| Compound | Space group | Case | Functional | Quadrupole coupling eQVzz/h of ⁶⁷Zn [MHz] | Net spin on the atom (in its Voronoi cell) [electrons] |
|---|---|---|---|---|---|
| InGaZnO4 | P2/m | Al on Zn's site next to a vacancy of In, Ga and Zn ordered in rows, charge -1, spin 1/2, on the In site with 6 O at a mean 2.19 Å, about Cs symmetry, nucleus: Zn with 5 O at 1.96 to 2.22 Å, 2.02 Å from the atom with the most spin | PBEsol on HSE06 geometries | -12.8 | 0.042 |